First-principles data

Ru substituting for Al at the Σ5 (310)[001] symmetric tilt grain boundary in L12 Al3Sc, one solute atom per 1.06 nm² | RPBE (remark: not checked against measurements) | solute segregation energy to the energetically preferred site from a substitutional site in bulk Al3Sc (negative if bound): -1.41 eV